r2SCAN predicts that Si: the Si(001) surface with 1 B and 4 Cl added, structure d3e789 has an energy difference ΔE with respect to the starting configuration of -0.55 eV.